| Formula | Space group | System | Theory | Remark | Result |
|---|---|---|---|---|---|
| interstitial oxygen near the 4H-SiC(11-20)/SiO2 interface | - | 3.5 Å deep in a-SiO2 from interface 1, 1 O + 1 Si bonded in charge state +1, 2 Si bonded in charge state -2 | HSE06 | one site in one model; a metastable level; the defect moves or rebonds away from this site; not converged with the cell's size; its depth differs with its charge; this method missed its lab check; includes rebonding | ΔQ (-1/-2) 9.7 amu^½ Å |
| interstitial O near the interface of HfO2 on GaN(0001) | - | 3.3 Å into the GaN from interface 1, the Ga face, (0001), of GaN against HfO2, bonded to 4 Ga at charge +2, bonded to 2 Ga + 1 N at charge 0 | HSE06 | one site in one model; includes a wider rearrangement of the stack; the defect moves or rebonds away from this site; this method missed its lab check; includes rebonding | ΔQ (+1/0) 11.9 amu^½ Å |
| wurtzite BeO | P63mc | F on O's site, net spin 1 μB at charge 0 and 0 μB at charge -1 | HISS | one charge is never the lowest (negative U) | ΔQ (0/-1) 3.18 amu^½ Å; largest single-atom relaxation between charge states 0 and -1 0.54 angstrom |
| SeZn | - | v_{Zn} defect, net spin moment: 1 μB for charge -1, 0 μB for charge -2 | HSE06 | - | ΔQ (-1/-2) 3.53 amu^½ Å; largest single-atom relaxation between charge states -1 and -2 0.20 angstrom |
| 3C-SiC | F-43m | interstitial H, net spin 1 μB at charge 0 and 0 μB at charge -1, in a metastable form at charge 0 | HISS | one charge is never the lowest (negative U) | ΔQ (0/-1) 0.99 amu^½ Å; largest single-atom relaxation between charge states 0 and -1 0.08 angstrom |
| monoclinic O2Zr | - | Ir_{Zr} defect, net spin moment: 0 μB for charge -1, 1 μB for charge -2 | DD-r2SCAN | one charge is never the lowest (negative U) | ΔQ (-1/-2) 15.24 amu^½ Å; largest single-atom relaxation between charge states -1 and -2 1.03 angstrom |
| interstitial oxygen near the interface between amorphous SiO2 and amorphous InGaZnO4 in model 2 | - | 6.3 Å into the amorphous InGaZnO4 from interface 2, bonded to 1 Ga + 1 In + 1 Zn at charge +2, bonded to 1 Ga + 1 In + 1 Zn at charge -2 | HSE06 | one site in one model; the glass itself may hold the carrier; the defect moves or rebonds away from this site; not converged with the cell's size; its depth differs with its charge; this method missed its lab check; includes rebonding | ΔQ (0/-2) 22.6 amu^½ Å |
| zinc-blende GaAs | F-43m | C on As's site next to a vacancy of As, net spin 0 μB at charge 0 and 1 μB at charge -1, in a metastable form at charge 0 | HSE06 | one charge is never the lowest (negative U) | ΔQ (0/-1) 5.35 amu^½ Å; largest single-atom relaxation between charge states 0 and -1 0.59 angstrom |
| α-quartz O2Si | - | Ge_{Si}-v_{O} complex, net spin moment: 0 μB for charge +2, 1 μB for charge +1 | DD-r2SCAN | one charge is never the lowest (negative U); an unsure charge correction | ΔQ (+2/+1) 6.69 amu^½ Å; largest single-atom relaxation between charge states +2 and +1 0.73 angstrom |
| baddeleyite-type HfO2 | - | Al_{Hf}-Al_{Hf} complex, M_tot = 1 μ_B at q = -1, M_tot = 0 μ_B at q = -2, metastable state at q = -2 | HSE06 | one charge is never the lowest (negative U) | ΔQ (-1/-2) 4.34 amu^½ Å; largest single-atom relaxation between charge states -1 and -2 0.60 angstrom |
| tetragonal rutile O2Sn | - | C_{O} defect, m = 0 μB (q = +4) and 1 μB (q = +3), metastable geometry for q = +4 and +3 | DD-r2SCAN | it has rearranged away from the named sites; one charge is never the lowest (negative U); the same atoms are lower as another defect; an unsure charge correction | ΔQ (+4/+3) 3.00 amu^½ Å; largest single-atom relaxation between charge states +4 and +3 0.20 angstrom |
| GaN | - | Sn_{Ga}-H_{i} complex, M_tot = 1 μ_B at q = +1, M_tot = 0 μ_B at q = 0, metastable state at q = 0 | HISS | one charge is never the lowest (negative U) | ΔQ (+1/0) 2.10 amu^½ Å; largest single-atom relaxation between charge states +1 and 0 0.27 angstrom |
| As vacancy near the interface of pseudomorphic Al0.25Ga0.75As on GaAs(001) | - | distance into Al0.25Ga0.75As from interface 1: 2.1 Å, first coordination shell of 1 Al and 3 Ga | HSE06 | one site in one model; not converged with the cell's size; this method missed its lab check; includes rebonding | ΔQ (-1/-3) 8.5 amu^½ Å |
| α-Al2O3 | R-3c, No. 167 | Cu_{i} defect, net spin moment: 0 μB for charge +1, 1 μB for charge 0 | HSE06 | one charge is never the lowest (negative U) | ΔQ (+1/0) 3.30 amu^½ Å; largest single-atom relaxation between charge states +1 and 0 0.34 angstrom |
| zinc-blende ZnS | F-43m | Ag on Zn's site, net spin 2 μB at charge +1 and 1 μB at charge 0 | HISS | - | ΔQ (+1/0) 2.18 amu^½ Å; largest single-atom relaxation between charge states +1 and 0 0.09 angstrom |
| β-N4Si3 | - | B_{Si}-C_{Si} complex, M_tot = 2 μ_B at q = +1, M_tot = 1 μ_B at q = 0, metastable state at q = +1 | r2SCAN | one charge would lose its carrier to a band | ΔQ (+1/0) 1.08 amu^½ Å; largest single-atom relaxation between charge states +1 and 0 0.14 angstrom |